{"compound": "InGaSb2", "space_group": "C222", "method": "r²SCAN", "volume [Å³/atom]": 25.5}
{"compound": "Zn2PbSeS3", "space_group": "Cm", "method": "r²SCAN", "volume [Å³/atom]": 23.9}